Relaxed structures from a DFT study of gaseous YCl2(NEt2); name: dichloro(diethylamido)yttrium

They can include metastable forms and fragments. An ion may have rearranged or come apart. Learned potentials proposed many of the starting structures.

The neutral form of YCl2(NEt2) (4 C, 2 Cl, 10 H, 1 N and 1 Y atoms, singlet), relaxed in ωB97X-D3(BJ):
18
pbc="F F F"
Y -0.109 1.635 -0.68
Cl -0.458 1.796 -3.126
Cl 0.102 3.539 0.892
C -2.357 -0.096 0.234
C -1.17 -1.022 0.516
N 0.017 -0.306 0.131
C 1.312 -0.914 0.284
C 2.341 0.1 -0.226
H -2.276 0.837 0.83
H -2.415 0.15 -0.846
H -3.329 -0.538 0.495
H -1.165 -1.297 1.591
H -1.296 -1.966 -0.053
H 1.406 -1.855 -0.296
H 1.538 -1.167 1.34
H 2.172 0.328 -1.299
H 2.306 1.034 0.372
H 3.379 -0.258 -0.159

The cation of YCl2(NEt2) (4 C, 2 Cl, 10 H, 1 N and 1 Y atoms, charge +1, doublet), relaxed in ωB97X-D3(BJ):
18
pbc="F F F"
Y 0.23 1.854 -0.783
Cl -0.568 1.758 -3.041
Cl -0.288 3.485 0.896
C -2.382 -0.055 0.244
C -1.183 -0.962 0.484
N 0.027 -0.283 0.12
C 1.307 -0.924 0.268
C 2.398 0.036 -0.206
H -2.316 0.857 0.863
H -2.458 0.222 -0.823
H -3.322 -0.558 0.51
H -1.103 -1.282 1.542
H -1.244 -1.901 -0.103
H 1.317 -1.866 -0.313
H 1.455 -1.214 1.326
H 2.295 0.271 -1.287
H 2.429 0.957 0.414
H 3.404 -0.396 -0.111

The anion of YCl2(NEt2) (4 C, 2 Cl, 10 H, 1 N and 1 Y atoms, charge -1, doublet), relaxed in ωB97X-D3(BJ):
18
pbc="F F F"
Y 1.941 0.5 1.328
Cl 0.96 2.101 3.032
Cl 2.916 -1.598 2.339
C 0.528 -2.3 -0.524
C -0.207 -0.995 -0.81
N 0.402 0.115 -0.122
C -0.164 1.405 -0.469
C -1.581 1.662 0.058
H 0.064 -3.144 -1.062
H 0.521 -2.531 0.553
H 1.584 -2.23 -0.835
H -1.275 -1.126 -0.529
H -0.211 -0.813 -1.909
H -0.146 1.56 -1.571
H 0.492 2.208 -0.065
H -1.593 1.577 1.156
H -1.928 2.674 -0.215
H -2.301 0.936 -0.356

The neutral form of YCl(NEt2) (4 C, 1 Cl, 10 H, 1 N and 1 Y atoms, doublet), relaxed in ωB97X-D3(BJ):
17
pbc="F F F"
Y 1.591 -0.53 1.27
Cl 3.424 1.052 1.678
C -0.577 -2.328 0.721
C -1.009 -1.125 -0.117
N -0.037 -0.056 0.004
C -0.39 1.117 -0.772
C 0.649 2.22 -0.622
H -1.29 -3.163 0.654
H -0.507 -2.078 1.801
H 0.399 -2.738 0.386
H -1.126 -1.448 -1.172
H -2.015 -0.798 0.218
H -1.383 1.501 -0.458
H -0.493 0.851 -1.844
H 0.747 2.535 0.43
H 1.642 1.882 -0.964
H 0.375 3.107 -1.214

The cation of YCl(NEt2) (4 C, 1 Cl, 10 H, 1 N and 1 Y atoms, charge +1, singlet), relaxed in ωB97X-D3(BJ):
17
pbc="F F F"
Y 1.688 -0.235 0.662
Cl 1.507 0.468 2.946
C -0.293 -2.251 0.61
C -1.023 -1.157 -0.177
N -0.073 -0.076 -0.331
C -0.427 1.229 -0.846
C 0.799 2.12 -0.619
H -0.889 -3.163 0.749
H -0.04 -1.916 1.64
H 0.621 -2.594 0.071
H -1.36 -1.552 -1.152
H -1.921 -0.836 0.381
H -1.298 1.656 -0.316
H -0.676 1.195 -1.922
H 1.007 2.263 0.465
H 1.696 1.714 -1.142
H 0.683 3.136 -1.019

The anion of YCl(NEt2) (4 C, 1 Cl, 10 H, 1 N and 1 Y atoms, charge -1, singlet), relaxed in ωB97X-D3(BJ):
17
pbc="F F F"
Y -1.211 2.183 0.943
Cl -3.153 1.852 2.507
C 2.248 0.453 -0.686
C 0.818 0.862 -1.063
N -0.21 0.514 -0.088
C -0.407 -0.924 -0.026
C -1.58 -1.326 0.864
H 2.356 -0.641 -0.608
H 2.524 0.892 0.287
H 2.969 0.806 -1.445
H 0.813 1.962 -1.213
H 0.572 0.432 -2.06
H -0.581 -1.33 -1.05
H 0.499 -1.449 0.347
H -1.429 -0.989 1.903
H -1.704 -2.422 0.877
H -2.523 -0.877 0.51
